DFT results

Task: estimate the PET-OMAD-S+D3(BJ) (machine-learned potential) result for ZrRuN2 in R-3m, no. 166 (-2% biaxial strain parallel to (0001)) (remark: without LO-TO splitting).
Answer: highest zone-center phonon 641 cm-1

Q: What does DFT (LDA) give for Ge2InSbTe5 in P-3m1?
A: The density of states within about 0.4 eV of the Fermi level is 0.232 states/eV per atom.

Q: What does DFT-PBE give for ordered Zn0.5Hg0.5Se in P-4m2, no. 115 (remark: without LO-TO splitting)?
A: The highest zone-center phonon is 188 cm-1.

Task: estimate the DFT-PBEsol result for TlGaAs2 in P4/mmm, no. 123.
Answer: volume 22.0 Å³/atom

Task: estimate the MACE-MPA-0 (machine-learned potential) result for ordered Hg0.5Cd0.5Te in P-4m2, no. 115.
Answer: volume 36.9 Å³/atom

Task: estimate the DFT-PBEsol result for K2H2OS in Pm, no. 6 (remark: doubtful).
Answer: hole mass (harmonic mean over directions) 2.529 m_e

Task: estimate the SevenNet-l3i5 (machine-learned potential) result for As4NI in P3m1 (remark: doubtful: it includes the strain energy of another functional's geometry).
Answer: formation energy 0.45 eV/atom

Task: estimate the DFT-PBE result for ScNbO4 in Cmmm, no. 65 (uniaxial strain ε = +0.75% along [100]).
Answer: lattice constant a 6.751 Å, lattice constant b 6.921 Å, lattice constant c 3.127 Å, density 4.589 g/cm³, mean distance to the nearest neighbour 2.013 Å and shortest distance from Nb to its first shell of neighbours 1.976 Å